Calculated properties

Fe4Pt5Al (space group P4/mmm) was studied in DFT-r2SCAN, where its field gradient Vzz (Al) equals -0.87 ×10²¹ V/m², its field gradient's asymmetry (Al) equals 0.00, its quadrupole coupling size (Al) equals 3.09 MHz and its highest NQR line (Al) equals 0.927 MHz.
Within DFT-r2SCAN, monoclinic B1 Li1 O3 Yb1 (space group P21/c) is found to have a field gradient Vzz (Li) of -0.074 ×10²¹ V/m², a field gradient's asymmetry (Li) of 0.74, a quadrupole coupling size (Li) of 0.071 MHz, a highest NQR line (Li) of 0.039 MHz, a field gradient Vzz (B) of 2.57 ×10²¹ V/m² and a field gradient's asymmetry (B) of 0.08.
rhombohedral Y-Pd-Cu-Zn compound YPdCuZn (space group R3m) was studied in DFT-r2SCAN, where its field gradient Vzz (Y) equals -5.34 ×10²¹ V/m², its field gradient's asymmetry (Y) equals 0.00, its field gradient Vzz (Pd) equals 8.65 ×10²¹ V/m², its field gradient's asymmetry (Pd) equals 0.00, its quadrupole coupling size (Pd) equals 138 MHz and its highest NQR line (Pd) equals 41.4 MHz.
Within DFT-r2SCAN, orthorhombic As1 Li1 Mg1 O4 (space group Pnma) is found to have a field gradient Vzz (Li) of -0.094 ×10²¹ V/m², a field gradient's asymmetry (Li) of 0.96, a quadrupole coupling size (Li) of 0.091 MHz, a highest NQR line (Li) of 0.052 MHz, a field gradient Vzz (Mg) of 0.97 ×10²¹ V/m² and a field gradient's asymmetry (Mg) of 0.10.
Within r2SCAN+rVV10, monoclinic K5EuTaP4 (potassium europium tantalum phosphide) (space group Cc) is found to have a field gradient Vzz (Eu) of -13.2 ×10²¹ V/m², a field gradient's asymmetry (Eu) of 0.48, a quadrupole coupling size (Eu) of 289 MHz, a highest NQR line (Eu) of 83.2 MHz, a field gradient Vzz (Ta) of 4.50 ×10²¹ V/m² and a field gradient's asymmetry (Ta) of 0.85.
Within DFT-r2SCAN, tetragonal Mg2Rh5ZnP2 (magnesium rhodium zinc phosphide) (space group P4/mbm) is found to have a field gradient Vzz (Mg) of 0.71 ×10²¹ V/m², a field gradient's asymmetry (Mg) of 0.38, a quadrupole coupling size (Mg) of 3.41 MHz, a highest NQR line (Mg) of 0.996 MHz, a field gradient Vzz (Zn) of 0.94 ×10²¹ V/m² and a field gradient's asymmetry (Zn) of 0.00.
rhombohedral Ba-La-Rh compound Ba7LaRh3 (space group R3m) was studied in r2SCAN+rVV10, where its field gradient Vzz (La) equals 2.92 ×10²¹ V/m², its field gradient's asymmetry (La) equals 0.03, its quadrupole coupling size (La) equals 14.5 MHz, its highest NQR line (La) equals 3.11 MHz, its field gradient Vzz (Rh) equals 4.60 ×10²¹ V/m² and its field gradient's asymmetry (Rh) equals 0.11.
monoclinic NaAg2SnF8 (sodium silver tin fluoride) (space group P2/m) was studied in r2SCAN+rVV10, where its field gradient Vzz (Na) equals -1.95 ×10²¹ V/m², its field gradient's asymmetry (Na) equals 0.45, its quadrupole coupling size (Na) equals 4.90 MHz, its highest NQR line (Na) equals 2.53 MHz, its field gradient Vzz (Ag) equals -8.10 ×10²¹ V/m² and its field gradient's asymmetry (Ag) equals 0.98.
monoclinic La-Co-Pd compound La4CoPd (space group C2/c) was studied in DFT-r2SCAN, where its field gradient Vzz (Co) equals 6.39 ×10²¹ V/m², its field gradient's asymmetry (Co) equals 0.63, its quadrupole coupling size (Co) equals 64.8 MHz, its highest NQR line (Co) equals 13.3 MHz, its field gradient Vzz (Pd) equals -5.43 ×10²¹ V/m² and its field gradient's asymmetry (Pd) equals 0.48.
Within DFT-r2SCAN, tetragonal Ti-W-Mn compound TiWMn2 (space group P4/mmm) is found to have a field gradient Vzz (Ti) of -0.05 ×10²¹ V/m², a field gradient's asymmetry (Ti) of 0.00, a quadrupole coupling size (Ti) of 0.289 MHz, a highest NQR line (Ti) of 0.062 MHz, a field gradient Vzz (W) of 0.64 ×10²¹ V/m² and a field gradient's asymmetry (W) of 0.00.
orthorhombic hafnium tritelluride (space group Cmcm) was studied in r2SCAN+rVV10, where its field gradient Vzz (Hf) equals 5.26 ×10²¹ V/m², its field gradient's asymmetry (Hf) equals 0.28, its quadrupole coupling size (Hf) equals 429 MHz and its highest NQR line (Hf) equals 91.1 MHz.
tetragonal Ca-Au-Ga compound CaAu2Ga2 (space group P4/nmm) was studied in DFT-r2SCAN, where its field gradient Vzz (Ca) equals 0.83 ×10²¹ V/m², its field gradient's asymmetry (Ca) equals 0.00, its quadrupole coupling size (Ca) equals 0.820 MHz and its highest NQR line (Ca) equals 0.176 MHz.
cubic NaGaCr4S8 (sodium gallium chromium sulfide) (space group F-43m) was studied in DFT-r2SCAN, where its field gradient Vzz (Na) equals 0.036 ×10²¹ V/m², its field gradient's asymmetry (Na) equals 0.00, its quadrupole coupling size (Na) equals 0.090 MHz, its highest NQR line (Na) equals 0.045 MHz, its field gradient Vzz (Ga) equals 0.188 ×10²¹ V/m² and its field gradient's asymmetry (Ga) equals 0.00.
TlAlV2O8 (space group C2/m) was studied in DFT-r2SCAN, where its field gradient Vzz (Tl) equals 16.5 ×10²¹ V/m², its field gradient's asymmetry (Tl) equals 0.48, its field gradient Vzz (Al) equals -0.48 ×10²¹ V/m², its field gradient's asymmetry (Al) equals 0.40, its quadrupole coupling size (Al) equals 1.69 MHz and its highest NQR line (Al) equals 0.493 MHz.
rhombohedral Fe-Cu-Zn compound FeCu6Zn12 (space group R-3) was studied in DFT-r2SCAN, where its field gradient Vzz (Fe) equals 1.72 ×10²¹ V/m², its field gradient's asymmetry (Fe) equals 0.34, its field gradient Vzz (Cu) equals 1.81 ×10²¹ V/m², its field gradient's asymmetry (Cu) equals 0.62, its quadrupole coupling size (Cu) equals 9.65 MHz and its highest NQR line (Cu) equals 5.12 MHz.
hexagonal Sc-Rh-Ir-Sn compound Sc3Rh2IrSn3 (space group P-62m) was studied in DFT-r2SCAN, where its field gradient Vzz (Sn) equals 13.7 ×10²¹ V/m² and its field gradient's asymmetry (Sn) equals 0.44.
Within DFT-r2SCAN, Pa2O4Te (space group R-3m) is found to have a field gradient Vzz (Te) of 5.52 ×10²¹ V/m² and a field gradient's asymmetry (Te) of 0.00.
Fe(SeO4)F (space group C2/c) was studied in r2SCAN+U, where its field gradient Vzz (Fe) equals 2.05 ×10²¹ V/m², its field gradient's asymmetry (Fe) equals 0.18, its field gradient Vzz (Se) equals -2.79 ×10²¹ V/m², its field gradient's asymmetry (Se) equals 0.82, its field gradient Vzz (F) equals 11.8 ×10²¹ V/m² and its field gradient's asymmetry (F) equals 0.20.
rhombohedral As2 S2 Se1 (space group R-3m) was studied in r2SCAN+rVV10, where its field gradient Vzz (As) equals -0.043 ×10²¹ V/m², its field gradient's asymmetry (As) equals 0.00, its quadrupole coupling size (As) equals 0.322 MHz, its highest NQR line (As) equals 0.161 MHz, its field gradient Vzz (Se) equals 13.2 ×10²¹ V/m² and its field gradient's asymmetry (Se) equals 0.00.
triclinic C17H9F4N (space group P-1) was studied in r2SCAN+rVV10, where its field gradient Vzz (N) equals -7.98 ×10²¹ V/m², its field gradient's asymmetry (N) equals 0.11, its quadrupole coupling size (N) equals 3.95 MHz and its highest NQR line (N) equals 3.06 MHz.
Within DFT-r2SCAN, orthorhombic Sc-Zr-Zn compound ScZrZn3 (space group Cmcm) is found to have a field gradient Vzz (Sc) of -1.54 ×10²¹ V/m², a field gradient's asymmetry (Sc) of 0.87, a quadrupole coupling size (Sc) of 8.21 MHz, a highest NQR line (Sc) of 1.62 MHz, a field gradient Vzz (Zr) of -10.8 ×10²¹ V/m² and a field gradient's asymmetry (Zr) of 0.10.
Within r2SCAN+rVV10, orthorhombic La6MnSb15 (lanthanum manganese antimonide) (space group Imm2) is found to have a field gradient Vzz (Mn) of -2.07 ×10²¹ V/m², a field gradient's asymmetry (Mn) of 0.04, a quadrupole coupling size (Mn) of 16.5 MHz and a highest NQR line (Mn) of 4.94 MHz.
Within DFT-r2SCAN, skutterudite CeOs4P12 is found to have a field gradient Vzz (Ce) of 0.00 ×10²¹ V/m², a field gradient Vzz (P) of -6.11 ×10²¹ V/m² and a field gradient's asymmetry (P) of 0.50.
Within DFT-r2SCAN, orthorhombic SrAuScS3 (strontium gold scandium sulfide) (space group Pnma) is found to have a field gradient Vzz (Sr) of 3.21 ×10²¹ V/m², a field gradient's asymmetry (Sr) of 0.23, a quadrupole coupling size (Sr) of 23.7 MHz, a highest NQR line (Sr) of 3.93 MHz, a field gradient Vzz (Sc) of -1.40 ×10²¹ V/m² and a field gradient's asymmetry (Sc) of 0.83.